Calculated properties

We ran HISS on an antimony-on-silicon substitution (SbSi) in low quartz (silica) (total magnetic moment 0 μB for q = +1 and 1 μB for q = 0) (remark: other motions may carry the capture; one vibration describes it poorly; such barriers missed their lab check, and real ones can be far lower) and found that its Marcus barrier height for electron trapping at the defect with charge +1 is 0.66 eV.
When a sulfur-on-oxygen substitution (SO) in monoclinic hafnium oxide (P21/c) (O site with Hf coordination number 3 and average bond distance 2.08 Å, supercell moment 1 μB for charge +3, 0 μB for charge +2) is calculated with DFT-r2SCAN (remark: it has rearranged away from the named sites; one charge is never the lowest (negative U); the host also self-traps holes; from an extrapolated curve; such barriers missed their lab check, and real ones can be far lower), the Marcus barrier height for hole trapping at the defect with charge +2 is 0.16 eV.
We ran DFT-HSE06 on a chromium-on-aluminum substitution (CrAl) in alpha-alumina (R-3c) (total magnetic moment 3 μB for q = 0 and 4 μB for q = -1) (remark: such barriers missed their lab check, and real ones can be far lower) and found that its Marcus barrier height for electron trapping at the defect with charge 0 is 0.04 eV.
We ran DFT-HSE06 on a cobalt-on-zirconium substitution (CoZr) in m-zirconia (total magnetic moment 5 μB for q = +2 and 4 μB for q = +1) (remark: the same atoms are lower as another defect; the spin is unsure; the host also self-traps holes; from an extrapolated curve; such barriers missed their lab check, and real ones can be far lower) and found that its Marcus barrier height for hole trapping at the defect with charge +1 is 0.10 eV.